Simulation summary

At the r2SCAN+rVV10 level, TiNH [F-43m] shows an average volume per atom of 8.4 Å3/atom.